Simulation summary

Within LDA, a gallium substitutional on germanium (Ga$_\text{Ge}$) in Zr$_{2}$TiGeO$_{8}$ (I$\bar{4}$, tetragonal) (1 in 4) (remark: doubtful: it includes the strain energy of another functional's geometry) is found to have a substitution energy of 1.59 eV.
Ag substituting for Au (next to 2 Au, 2 In and 3 Sn) in Au4InSn2 (Pbam) (1 in 16) was studied in PBEsol, where its substitution energy equals 0.39 eV.
Within PBEsol, a sodium substitutional on tantalum (Na$_\text{Ta}$) in α-ditantalum carbide (1 in 18) is found to have a substitution energy of 4.68 eV.
A nitrogen substitutional on carbon (N$_\text{C}$) (site 6 of 8) in W$_{3}$Si$_{5}$C$_{8}$ (Pm, monoclinic) (1 in 16) was studied in PBEsol (remark: doubtful: the cells may differ in a second way, such as a distortion that only some of them made, so their differences needn't come from the stated change), where its substitution energy equals -1.15 eV.
A gold substitutional on silver (Au$_\text{Ag}$) (site 2 of 2) in MgAg$_{6}$Bi (P$\bar{6}$m2, hexagonal) (1 in 18) was studied in HSE06, where its substitution energy equals -0.26 eV.
Within PBEsol, a tantalum substitutional on hafnium (Ta$_\text{Hf}$) in full-Heusler HfNi$_{2}$Sn (Fm$\bar{3}$m, cubic) (1 in 8) (remark: doubtful) is found to have a substitution energy of 1.11 eV.
Within HSE06, a lanthanum substitutional on barium (La$_\text{Ba}$) in BaMg$_{2}$Si$_{2}$ (I4/mmm, tetragonal) (1 in 5) is found to have a substitution energy of -0.27 eV.
Within r2SCAN, Cd substituting for Zn in MgZnSn (Cmc21) (1 in 8) is found to have a substitution energy of 0.23 eV.
A tin substitutional on aluminum (Sn$_\text{Al}$) (site 2 of 2) in In$_{4}$GaAl$_{3}$P$_{8}$ (Cm, monoclinic) (1 in 6) was studied in r2SCAN, where its substitution energy equals 2.39 eV.
S substituting for As in Rb2GeAs2 (Ibam) (1 in 12) was studied in HSE06, where its substitution energy equals -0.38 eV.
Within PBEsol, a nickel substitutional on platinum (Ni$_\text{Pt}$) (next to 6 Pt and 6 Sc) in ScPt$_{2}$ (Fddd, orthorhombic) (1 in 16) is found to have a substitution energy of 1.12 eV.
A chlorine substitutional on oxygen (Cl$_\text{O}$) in BaMnCO$_{3}$F$_{2}$ (P6$_{3}$/m, hexagonal) (1 in 18) was studied in r²SCAN+rVV10, where its substitution energy equals 5.08 eV.
Within r2SCAN, Sb substituting for Se (site 4 of 5) in Mo3VS3Se5 (P3m1) (1 in 15) (remark: doubtful: it includes the strain energy of another functional's geometry) is found to have a substitution energy of 2.17 eV.
Within BLYP, a gold substitutional on silver (Au$_\text{Ag}$) in NaAg$_{3}$S$_{2}$ (Fd$\bar{3}$m, cubic) (1 in 12) (remark: doubtful: it includes the strain energy of another functional's geometry) is found to have a substitution energy of 0.07 eV.
Within r2SCAN, a silver substitutional on vanadium (Ag$_\text{V}$) in B-vanadia (C2/c, monoclinic) (1 in 8) is found to have a substitution energy of 11.23 eV.
Within PET-OMAD-S (machine-learned potential), a zinc substitutional on silver (Zn$_\text{Ag}$) (site 1 of 2) in Ag$_{2}$HgBr$_{2}$I$_{2}$ (C2, monoclinic) (1 in 10) is found to have a substitution energy of -0.71 eV.
Within r2SCAN, an aluminum substitutional on silicon (Al$_\text{Si}$) in WMn$_{2}$Si (P4/mmm, tetragonal) (1 in 8) is found to have a substitution energy of 0.17 eV.
A barium substitutional on magnesium (Ba$_\text{Mg}$) (12-fold site) in anticotunnite dimagnesium silicide (1 in 16) was studied in HSE06, where its substitution energy equals 0.87 eV.
An iron substitutional on calcium (Fe$_\text{Ca}$) in CaCuO$_{2}$ (P4/mmm, tetragonal) (1 in 8) was studied in PBEsol, where its substitution energy equals 4.90 eV.
A lead substitutional on aluminum (Pb$_\text{Al}$) in ThNiAl (P31m, trigonal) (1 in 9) was studied in r²SCAN+rVV10+SOC (remark: doubtful: it includes the strain energy of another functional's geometry), where its substitution energy equals 0.65 eV.
Within r2SCAN, a hafnium substitutional on titanium (Hf$_\text{Ti}$) in Ti$_{2}$RuAu (P4/mmm, tetragonal) (1 in 16) is found to have a substitution energy of -0.11 eV.
A copper substitutional on palladium (Cu$_\text{Pd}$) (site 2 of 3) in Lu$_{3}$Pd$_{4}$ (R$\bar{3}$, rhombohedral) (1 in 16) was studied in r²SCAN+D3(BJ)-ATM+SOC (remark: doubtful: it includes the strain energy of another functional's geometry), where its substitution energy equals 1.41 eV.
A niobium substitutional on titanium (Nb$_\text{Ti}$) in TiRhCu$_{4}$ (F$\bar{4}$3m, cubic) (1 in 4) was studied in PET-OMAD-S (machine-learned potential), where its substitution energy equals 0.38 eV.
Within r2SCAN, a bromine substitutional on sulfur (Br$_\text{S}$) (site 2 of 2) in Sc$_{2}$S$_{3}$ (scandium sesquisulfide) (Fddd, orthorhombic) (1 in 24) is found to have a substitution energy of 0.42 eV.